{"compound": "Heusler GaCo₂Fe", "system": "+2.4% biaxial strain in (001), no Poisson relaxation", "method": "LDA", "DOS within ~0.2 eV of E_F [states/eV per atom]": 0.406, "avg. Fermi velocity v_F [10⁵ m/s]": 4.699, "spin polarization ratio near the Fermi energy [%]": 10.02, "maximum local spin moment [μB]": 2.911}
{"compound": "In₃ZnPTe₂Se₂", "space_group": "P1, triclinic", "method": "GGA-PBEsol", "max. Γ phonon freq. (computed cell) [cm-1]": 323.7, "mixing energy relative to ZnIn₃PTe₄ and ZnIn₃PSe₄ in the P1 structure [meV per atom]": 5.788}
{"compound": "Mn2AlSi", "space_group": "P4/mmm", "method": "LDA+SOC", "DOS within ~0.2 eV of E_F [states/eV per atom]": 1.129, "maximum local spin moment [μB]": 1.145, "maximum absolute local orbital moment [μB]": 0.023}
{"compound": "CoAgTe4", "space_group": "P2/m", "system": "at 0.5 GPa", "method": "HISS", "volume [Å3/atom]": 25.4}
{"compound": "TiTaMnNi", "space_group": "F-43m", "method": "GGA-PBEsol", "bulk modulus [GPa]": 217}
{"compound": "AgPt2Ga", "space_group": "I4/mmm", "system": "on the lattice of MgPt2Ga", "method": "HSE06", "calculated band gap E_g [eV]": 0.00}
{"compound": "Sn₂Cd₂P₃Sb", "space_group": "C2, monoclinic", "method": "HSE06", "calculated band gap E_g [eV]": 0.76}
{"compound": "PbSnSeTe", "space_group": "C2/m", "method": "LDA", "remark": "doubtful: it includes the strain energy of another functional's geometry", "formation energy from the elements [eV atom⁻¹]": -0.36}
{"compound": "AlAgTi", "space_group": "P6₃/mmc, hexagonal", "system": "in the TiPdAl lattice", "method": "HSE06", "frequency of the lowest Γ-point optical mode (negative values denote imaginary frequencies) [cm-1]": 75.49}
{"compound": "Ga₄AlSr", "space_group": "P6/mmm, hexagonal", "system": "in the SrMgGa₄ lattice", "method": "HSE06", "DOS within ~0.2 eV of E_F [states/eV per atom]": 0.342}
{"compound": "AgC₂N₃", "space_group": "Pnma, orthorhombic", "system": "uniaxial [001] strain of -1%", "method": "HSE06", "calculated lowest direct band-gap energy E_dir [eV]": 5.189}
{"compound": "InPd₃", "space_group": "Immm, orthorhombic", "method": "GGA-PBEsol", "volume [Å3/atom]": 15.6}